Simulation summary

| formula | case | method | remark | result |
|---|---|---|---|---|
| InGaZnO4 (R3m) with Zr on 6.25% of the In sites (7.7×10²⁰ cm⁻³) | crystal with Ga and Zn in separate layers, periodic array of neutral dopants, at the undoped r2SCAN lattice, no spin-orbit coupling | DFT-r2SCAN | not checked against measurements | electron–dopant scattering potential (rms matrix element × cell volume) for states 0.60 Å⁻¹ apart and 1.09 eV from the band edge 38 eV Å³ |
| heavily Sb-doped 4H-SiC (P6_3mc) with 2.78% substitution on the C sublattice (1.3×10²¹ cm⁻³) | charge-neutral periodic doping, hexagonal site bonded to 4 silicon atoms, cell fixed to the undoped r2SCAN lattice, dopant site symmetry 3m, no spin-orbit interaction | DFT-r2SCAN | not checked against measurements; another form is close in energy, and other methods may prefer it | electron–dopant scattering potential (rms matrix element × cell volume) for states 0.79 Å⁻¹ apart and 0.40 eV from the band edge 100 eV Å³ |
| InGaZnO$_4$:W (R3m, 11.1% substitution on the Ga site, [W] = 1.4×10²¹ cm⁻³) | crystal with separate Ga and Zn layers, neutral dopants in a periodic supercell, undoped r2SCAN lattice parameters, C$_s$ site symmetry, without SOC | DFT-r2SCAN | not checked against measurements; another form is close in energy, and other methods may prefer it | electron–dopant scattering potential (rms matrix element × cell volume) for states 0.73 Å⁻¹ apart and 1.51 eV from the band edge 57 eV Å³ |